Simulation summary

When Sr2RuAlO6 in Fm-3m (+1.5% biaxial strain in the (001) plane) is calculated with DFT-LDA (remark: not the ground state), the DOS within ~0.2 eV of EF is 0.485 states/eV per atom, the near-EF spin polarization is -1.84 % and the maximum local spin moment is 1.098 μ_B.
We ran LAK on NaLaIn2Cl6 in R3 (remark: doubtful: it includes the strain energy of another functional's geometry) and found that its ΔEf is -2.0 eV/atom.
When Ti8CuAgZn2 in I4/mmm is calculated with DFT (r2SCAN), the volume per atom is 16 Å3/atom.
We ran DD-r2SCANH on La4Si3GeO14 in Pm (on the lattice of Y4Si3GeO14) and found that its calculated Eg (direct) is 7.883 eV.